Calculated properties

[rVV10] YGaI4 [C2/m]: formation enthalpy = -1.42 eV atom⁻¹
[r²SCAN+D3(BJ)-ATM] Ga2InYN4 [#82]: formation enthalpy = -0.74 eV atom⁻¹
[PBEsol] InRhRuHf [#216]: formation enthalpy = -0.65 eV atom⁻¹
[PET-OMat-S (machine-learned potential)] Sc2In2Y3N7 [R3m]: formation enthalpy = -1.23 eV atom⁻¹
[LDA] Al3GaLa [#107]: formation enthalpy = -0.45 eV atom⁻¹
[HSE06] Ca2Ba2Li4SbAs3 [#8]: formation enthalpy = -1.13 eV atom⁻¹
[r2SCAN] ZnAg2SiSeS3 [#1]: formation enthalpy = -0.59 eV atom⁻¹
[PET-OMAD-S (machine-learned potential)] GaIn6PAs6 [#160]: formation enthalpy = -0.19 eV atom⁻¹
[PBEsol] NbMg2O3 [#12]: formation enthalpy = -2.42 eV atom⁻¹
[PET-MAD-S 1.6 (machine-learned potential)] HfHgF6 [#148] (remark: doubtful: it relaxed to a cell whose proportions differ from the given one's by over 8%): formation enthalpy = -3.13 eV atom⁻¹
[PBEsol] La4Te2Se2HF3 [#8]: formation enthalpy = -2.51 eV atom⁻¹
[RPA@r²SCAN] BeF2 [I-42d]: formation enthalpy = -3.47 eV atom⁻¹; vs experimental value: BeF2 (phase not stated): formation enthalpy = -1027 kJ/mol, or -3.548 eV/atom (298 K)